Simulation summary

[r2SCAN] quartz (SiO₂) (P3₂21), Cd_{Si} defect, defect charge of -2 (remark: such values missed their lab check): O 1s ΔBE (initial state, defective minus perfect crystal, 4-atom average at 2.1 Å from the defect center) = -3.70 eV, initial-state O 1s core-level shift ΔEB with respect to the perfect crystal for the atom at 3.4 Å from the defect centre = -1.68 eV, mean initial-state O 1s binding energy shift from the pristine crystal for 2 atoms at 3.5 Å from the defect centre, 3rd highest in value of 3 inequivalent sets there = -1.71 eV, oxygen 1s initial-state chemical shift in binding energy, referenced to the perfect lattice, for the atom with the 2nd highest value among 3 distinct kinds lying 3.5 Å from the centre of the defect = -1.65 eV, initial-state O 1s core-level binding-energy shift relative to the perfect crystal (single atom 3.5 Å from the defect center, highest value among 3 inequivalent sites at that distance) = -1.44 eV, initial-state O 1s core-level shift ΔEB with respect to the perfect crystal for the atom at 3.6 Å from the defect centre = -1.40 eV
[r2SCAN] baddeleyite-type HfO₂, (Mg_{Hf}–F_{O}) defect complex, charge state -1, at the O site coordinated by 3 Hf at 2.04–2.14 Å (remark: such values missed their lab check): initial-state chemical shift of the oxygen 1s binding energy, referenced to the perfect lattice, for the atom with the higher value of 2 distinct kinds lying 3.2 Å from the centre of the defect = -0.12 eV, initial-state O 1s core-level shift ΔEB with respect to the perfect crystal for the atom at 3.3 Å from the defect centre = -0.10 eV, initial-state O 1s core-level shift ΔEB with respect to the perfect crystal for the atom at 3.5 Å from the defect centre = -0.16 eV, O 1s ΔBE (initial state, defective minus perfect crystal, 2-atom average at 3.6 Å from the defect center) = -0.09 eV, initial-state O 1s core-level shift ΔEB with respect to the perfect crystal for the atom at 3.7 Å from the defect centre = -0.09 eV